Within HSE06 hybrid DFT, (V_O + S) near the interface of β-Ga2O3(-201) with overlying amorphous Al2O3 (z = 1.1 Å into amorphous Al2O3, with z = 0 at interface 1) (remark: one site in one model; a metastable level; includes a wider rearrangement of the stack; this method missed its lab check) is found to have a defect transition energy (+2/+1) measured upward from the top of the β-Ga2O3 valence band of 2.58 eV. Within r2SCAN+rVV10//rev-vdW-DF2, (CH3)3CNH2* → (CH3)3CNH* + H* on Al-terminated Al3Ta(110) with 17.2 Al/nm² preadsorbed (slab cell with a surface area of 1.4 nm²) (remark: the same calculation in rev-vdW-DF2 missed its lab check on clean surfaces' barriers) is found to have a forward activation barrier from the adsorbed reactant of 1.18 eV, a reverse activation barrier from the separately adsorbed products of 1.79 eV, an apparent activation energy relative to the gas-phase reactant of 0.16 eV and a coverage-induced shift of the transition-state energy from its clean-surface value, both relative to the gas phase of 0.13 eV. Te-substitutional Fe in freestanding ML 2H-MoTe2 was studied in rev-vdW-DF2 (remark: a lower bound, as the guest's own compounds aren't counted; not checked against measurements), where its formation energy of the neutral defect, Mo-rich, relative to body-centred cubic Fe equals 2.96 eV and its formation energy of the neutral defect, Te-rich, relative to body-centred cubic Fe equals 3.23 eV. gaseous AlH(NiPr2) (name: (diisopropylamido)hydridoaluminium) was studied in binary-encounter-Bethe (BEB) theory on G0W0 levels//ωB97X-D3(BJ) (remark: not checked against measurements), where its Maxwellian EII rate coefficient at kT_e = 2 eV equals 1e-15 m³/s, its Maxwellian EII rate coefficient at kT_e = 3 eV equals 6.5e-15 m³/s, its Maxwellian EII rate coefficient at kT_e = 5 eV equals 3.7e-14 m³/s and its Maxwellian EII rate coefficient at kT_e = 10 eV equals 1.8e-13 m³/s. Within r2SCAN meta-GGA, an O atom (bonded to 2 In and 2 Ga; 3.26 Å from the defect) at an O vacancy (charge +2; the missing O was bonded to 1 In and 3 Ga; nearest metals Ga at 2.2 Å, Ga at 2.3 Å, Ga at 2.3 Å, In at 2.7 Å and Ga at 3.0 Å) in amorphous InGaO_x (In/Ga = 1/1) (remark: not checked against measurements; a learned potential made the glass; without the cell's charged background, about 0.2 eV higher per unit of positive charge; with the core hole its sign may differ) is found to have an O 1s binding energy shift without final-state effects, relative to the O average in the defect-free film of 0.43 eV and a ΔE_B(O 1s, initial state) with respect to the same site in the defect-free cell of 0.29 eV. A defect pair of S at the N position and Be at the Ga position in wurtzite GaN (space group P6_3mc) (Cs-symmetric defect, net charge 0) was studied in r2SCAN meta-GGA, where its average distance between the defect Be atom and 3 neighboring N atoms equals 1.756 Å and its net μ_spin equals 0 Bohr magnetons. Within HSE06-D3//r2SCAN+rVV10, AsH3 adsorbed on amine-functionalized monoclinic HfO2(001) with bridging NH2 and bridging OH at 3.8 and 3.8 per nm², respectively (coverage 0.95 × 10¹⁴ cm⁻², molecular state) (remark: not checked against measurements; the surface is metastable, as it has a lower form) is found to have an adsorption energy, negative when adsorption is favourable of -0.56 eV. A freestanding 0.81-nm-diameter nanowire oriented along the [110] direction of Mo3Al (space group Pm-3n) (24 atoms per unit cell, composition Al6Mo18) was studied in PBEsol + non-self-consistent spin-orbit coupling on rescaled r2SCAN geometries (remark: functionals differ widely on its moments; its moments gain little, and may vanish with more k-points), where its density of states at the Fermi level equals 0.975 states/(eV atom). Within PBEsol ΔSCF on r2SCAN+rVV10 geometries, a C atom (bonded to 3 H and N; one of 4 alike) of intact adsorbed Hf(NEtMe)4 on pristine α-Al2O3(0001) (surface concentration Γ = 0.73 nm⁻²) (remark: not checked against measurements) is found to have a core-level C 1s binding-energy shift relative to C bonded to 3 H and N in gaseous Hf(NEtMe)4, a mean over 4 such atoms of -0.44 eV. the reaction Ni(CH2CHCH2)(Cp)* → Ni(CH2CCH2)(Cp)* + H* on Si-terminated NiSi2(111) precovered with 15.6 Ni per nm² (slab cell with a surface area of 1.15 nm²) was studied in rev-vdW-DF2 (remark: this method missed its lab check on clean surfaces' barriers; it binds differently on the clean surface; the clean surface's value is doubtful), where its coverage-induced shift of the transition-state energy from its clean-surface value, both relative to the gas phase equals -0.62 eV. Within r2SCAN+rVV10, one triplet O2 molecule in amorphous TiO2 (at one cell's bottleneck, in a ring of 6 Ti and 6 O atoms, centred 1.53 Å from the nearest atom of the undisturbed glass, closest contact O to O 2.27 Å) (remark: not checked against measurements; a learned potential made the glass; bonds of the glass change; the search can miss sites where the gas takes an electron or reacts; a lower path may be missing) is found to have an overall permeation barrier along the optimal minimum-energy path (MEP) through the glass, referenced to the isolated gas species of 3.07 eV, a diffusion activation energy E_D (maximum along the most favourable pathway through the glass, measured from the most stable site) of 2.31 eV and a ZPE correction to the permeation barrier of 0.05 eV. Within DD-r2SCAN, vanadium at the Ge position in rutile GeO2 (space group P4_2/mnm) (lowest-energy structure taken separately for each charge) (remark: not checked against measurements) is found to have a lowest principal elastic dipole moment at charge +1 and E_F = E_v (positive sign: defect expands the lattice) of -1.2 eV, a middle of the three eigenvalues of the elastic dipole P, charge state q = +1, Fermi level pinned at the VBM, P > 0 for expansion of 0.5 eV and a largest principal elastic dipole component, q = +1, Fermi level referenced to and set at the VBM (positive sign for lattice dilation) of 5.8 eV. Within r2SCAN meta-GGA, Mg-doped polar orthorhombic Hf0.75Zr0.25O2 (Pca2₁) with Mg on 6.25% of cation sites and charge-compensating vacancies on 3.12% of O sites (fully relaxed, one Hf23Zr7Mg2O62 special quasirandom structure (SQS), single-domain, x_1 along the long axis and x_3 along P, with P referenced to fluorite) (remark: not checked against measurements) is found to have a C11 of 352 GPa, a C22 of 386 GPa, a C33 of 398 GPa, a C23 of 130 GPa, a C13 of 105 GPa and a C12 of 137 GPa. Within LAK with a full core hole on r2SCAN geometries, an O atom (neighbours Zn at 2.05 Å (which has 5 O), In at 2.13 Å (6 O), In at 2.15 Å (6 O), In at 2.17 Å (6 O)) in amorphous InZnO_x (In/Zn = 2/1) (sample 3, generated by quenching, no defect introduced, smeared by 1 eV, energy axis anchored to the peak position measured for ZnO) (remark: such values missed their lab check; a learned potential made the glass) is found to have a rising-edge energy at 0.25 Mb in the O K-edge absorption spectrum of 531.64 eV, an intensity-weighted mean energy of the O K-edge absorption (528–548 eV) of 538.33 eV, an O K-edge XANES peak energy (peak 1 of 2) of 533.1 eV and an O K-edge absorption peak energy (2nd of 2 peaks) of 540.0 eV. Antisite mixing between the sublattices of YAl (space group Cmcm) (chemical long-range order 0.75 on a scale from 0 for random to 1 for ordered) was studied in r2SCAN on PBEsol geometries (remark: even the perfect host changes shape in PBEsol, so it may not keep this structure; the lattice partly rebuilt itself on relaxing; a cell changed shape, which a film might not allow), where its density of states at the Fermi level equals 0.79 states/(eV atom) and its per-atom energy increase over the pristine crystal equals 0.140 eV per atom. Within ωB97X-D3(BJ), the gas-phase TS for protolytic formation of Pt(NH2NH)F5 from PtF6 and N2H4 with release of HF (triplet channel) is found to have an imaginary frequency ν‡ (absolute value) of 232 cm^-1, a sum of Hirshfeld atomic charges Σq over the fragment from reactant 1 of -0.44 e and a total spin population on the atoms of the first reactant of 1.16.